When Al3Ge [No. 51] (without spin polarization) is calculated with r²SCAN, the D_calc is 3.60 g/cm3, the crystal binding energy relative to isolated atoms is 3.62 eV/atom and the DOS at the Fermi level is 0.326 per eV per atom.